DFT results

[LAK] tetragonal Sc4Pd4SnPb (P4/m) (remark: doubtful: it includes the strain energy of another functional's geometry): energy of mixing from Sc2Pd2Sn and Sc2Pd2Pb in the P4/mbm structure = -0.701 meV/atom